1. rhombohedral lithium nickel silicide (Li3NiSi) (R3m, #160): GGA-PBEsol magnetization M 0.0 μ_B/atom
2. tetragonal CaPbClF3 (P4/nmm, #129): G0W0 with the Bethe-Salpeter equation (from r²SCAN) (remark: estimated for the indirect exciton, with the direct one at 5.81 eV) calculated E_g^opt (G0W0+BSE) 5.57 eV
3. orthorhombic cadmium stannate (Cd2SnO4) (Pbam, #55): HSE calculated E_gap 2.1 eV
4. Nd6Ti8O25 (P-1): r²SCAN (remark: without LO-TO splitting) highest Γ-point phonon frequency 1036 cm^-1
5. Li4Ba3Si2N6 (C2/m): r²SCAN electron effective mass 0.80 m₀
6. orthorhombic Sb8O11 (Imm2, #44): r²SCAN with independent particles and HSE06's gap, at long wavelengths static birefringence Δn (IPA) 0.171, independent-particle refractive index in the long-wavelength limit 2.17
7. orthorhombic LiSi2P3 (Imm2, #44): r²SCAN mass density 2.28 g/cm^3, ΔE vs. competing phases 3 meV atom⁻¹, cohesive energy of the solid 3.89 eV/atom
8. triclinic CsAsCl6 (P1, #1): r²SCAN+rVV10 maximum zone-center phonon frequency without the nonanalytic correction 378 cm^-1, Raman scattering efficiency of the strongest peak in the 120–400 cm⁻¹ range 642.3 10⁻⁹ per cm and steradian, total Raman scattering efficiency in the 120–400 cm⁻¹ range (excluding LO modes) 2082.3 10⁻⁹ per cm and steradian, integrated intensity of the strongest Raman peak between 120 and 400 cm⁻¹ relative to the whole spectrum 16 %
9. monoclinic LiGeSbTe3 (Cc, #9): r²SCAN+rVV10 mass density 5.73 g/cm^3, ΔE vs. competing phases 24 meV atom⁻¹, cohesive energy of the solid 3.01 eV/atom
10. orthorhombic tungsten beryllium boride (W2BeB2) (Immm, #71): r²SCAN mass density 13.48 g/cm^3, ΔE vs. competing phases 31 meV atom⁻¹, cohesive energy of the solid 6.76 eV/atom, density of states at the Fermi energy 0.35 per eV per atom
11. Ag2Ga2Se3S (C2): HSE magnetization M 0.0 μ_B/atom
12. tetragonal Li3AsSe4 (I-42m, #121): r²SCAN average volume per atom 24 Å³/atom